Simulation summary

## Br₆GeMgRb₂ [P-3m1]
DFT-HSE06 results
calculated minimum direct band gap: 4.13 eV

## BiNa₃S₄ [I-43m]
DFT-r2SCAN results
net spin moment: 0.00 μ_B/atom